DFT results

At the DFT (r2SCAN) level, a Zn atom (bonded to 5 O; 2.62 Å from the defect) at an O vacancy with one H 3.7 Å away (charge -1; as H on metal; the missing O was bonded to 1 In, 1 Ga and 1 Zn; the metals nearest to the vacant site are In at 2.2 Å, In at 2.6 Å, Ga at 3.3 Å, Zn at 3.6 Å and Ga at 3.8 Å) in amorphous 2:1:1 indium-gallium-zinc oxide (remark: such values missed their lab check; a learned potential made the glass; it may ionize in a larger cell; metals trap two of the electrons, and in HSE06 such forms are almost never as stable as charge +1; includes a lasting rearrangement of the glass) shows a ⁶⁷Zn C_Q of 22.0 MHz and an asymmetry ηQ of the quadrupole coupling tensor of 0.37.
According to rev-vdW-DF2, the band of the C-H stretch of CH bonded to two C and Ru (5 modes per cell) at the reacting site before the step O-Ru(C5H5)* + HCOOH → O-Ru(O2CH)* + CpH (earlier: RuCp2 binds at O-H and loses Cp as CpH) on alpha-cristobalite SiO2 (101) surface carrying 4.9 × 10¹⁴ single silanols/cm² (1.6 nm² cell) (remark: not checked against measurements) has an absolute IR intensity A per cell (E-field perpendicular to the surface) of 3.0 km/mol.
At the r²SCAN+rVV10 level, a free-standing (111) film of 2 cation layers cut from polar orthorhombic (Pca21) HfO2 (polar axis c, 1×2 cell, with 1 × (O²⁻ added on the positive face and O²⁻ taken off on the negative face) per 90 Å² cell, faces named by its polarization as cut) (remark: not checked against measurements; the film left that phase as it relaxed, and what it became depends on the search) shows an excess stress per surface in the direction of the 7.11 Å cell edge (positive values tensile) of 3.16 N/m, a surface excess stress per side of the slab, at right angles to the 7.11 Å cell axis (negative if compressive) of 2.16 N/m and an absolute off-diagonal in-plane component of the excess stress tensor per face, with one axis along the 7.11 Å cell edge of 0.89 N/m.
At the DFT (r2SCAN) level, ZnTe (F-43m) with N replacing 3.12% of the Te atoms (5.6×10²⁰ cm⁻³) (periodic array of neutral dopants, at the undoped r2SCAN+rVV10 lattice) (remark: the same calculation in HSE06 missed its lab check) shows a rigid-band optical mass change on switching on spin-orbit coupling (undoped host at the same hole concentration) of 13 %.
According to r²SCAN ΔSCF on r²SCAN+rVV10 geometries, a surface O atom (bonded to Ge, and to Zr of the adsorbate; level with the adsorbate-free surface's top heavy atom) beside the adsorbed product of the step O-H* + Zr(NMe2)4 → O-Zr(NMe2)3* + HNMe2 on Ge(100)(2×1) with 0.5 ML OH and 0.5 ML H paired on each dimer, with OH confined to one side of the row (coverage 0.78 per nm²) (remark: its lab check passed, but had no case like this; the product may have lower forms) has an O 1s binding energy (referenced to the vacuum level of the adsorbate-free surface, calibrated to one measured line) of 534.77 eV.
At the HSE06 on r²SCAN geometries level, an O atom (bonded to 4 Zn; 3.14 Å from the defect) at interstitial H (charge -1; as H on metal; nearest metals Zn at 1.6 Å, Ga at 2.9 Å, Zn at 3.0 Å, Zn at 3.2 Å and Ga at 3.4 Å) in amorphous gallium-zinc oxide (1:2 Ga:Zn) (remark: such values missed their lab check; a learned potential made the glass; usually not the lowest form at this charge) shows a ¹⁷O quadrupolar coupling constant C_Q of -1.14 MHz.
According to RPBE, O vacancy near the amorphous HfO2/amorphous SiO2 interface (model 2) (5.3 Å into the amorphous SiO2 from interface 1, total charge 0, reaction: Si-Si + H2O → Si-OH + H-Si) (remark: one path at one site in one model; not checked against measurements) has a forward reaction barrier of 0.92 eV, a reverse barrier of 2.34 eV and an energy of the final state relative to the initial state of -1.43 eV.
According to optB86b-vdW on r²SCAN geometries, V migration by the vacancy mechanism in RuSi [Pm-3m] (on Ru's site, paired with a vacancy of Ru) (remark: not checked against measurements; an upper bound; activation energies built on it missed their lab check) has a barrier to long-range 3D migration of 3.06 eV and an energy of the highest solute–vacancy exchange transition state above the lowest-energy solute–vacancy pair of 2.42 eV.
According to DFT (r2SCAN), the (Si_Ga + Ca_Ga) complex in wurtzite GaN (charge 0, C1 symmetry, local vibrational mode: the 7th highest of 9, in a phonon gap) has a fractional contribution to the kinetic energy of the mode from one nitrogen atom located 1.78 Å from the defect silicon of 0.03 and an angle between the c axis and the displacement of the defect Si atom of 73 degrees.
At the r²SCAN+rVV10//rev-vdW-DF2 level, the reaction Rh(CH2CHCH)(CO)2* → Rh(CO)2* + CH2CHCH* on Rh(100) (remark: the same calculation in rev-vdW-DF2 missed its lab check) shows an activation barrier relative to the adsorbed reactant of 0.19 eV.
At the hybrid DFT (HSE06) level, Mn on Al's site in alpha-Al2O3 [R-3c] (charge +1, spin 3/2, about C3 symmetry, nucleus: O with 1 Mn at 1.87 Å and 3 Al at 1.88 to 2.02 Å, 1.87 Å from the atom with the most spin, mean of 3 alike) shows an oxygen-17 hyperfine interaction tensor eigenvalue closest to zero of -2.32 MHz, an oxygen-17 hyperfine interaction tensor eigenvalue with the middle absolute value of -4.85 MHz, a ¹⁷O HFC principal value Aii (greatest in magnitude) of 7.52 MHz and a core contribution to the ¹⁷O Fermi contact term of 0.55 MHz.
At the hybrid DFT (HSE06) level, the (P_Si + Ge_Si) complex in beta-Si3N4 (charge 0, spin 1/2, about C1 symmetry, nucleus: Si with 4 N at 1.72 to 1.74 Å, 5.93 Å from the atom with the most spin) (remark: this charge is never the stable one; the isotropic part lacks core polarization) shows a ²⁹Si principal hyperfine coupling constant (smallest in magnitude) of -24.2 MHz, a middle principal silicon-29 HFC value by magnitude of -24.3 MHz and a ²⁹Si principal hyperfine coupling constant of largest magnitude of -28.4 MHz.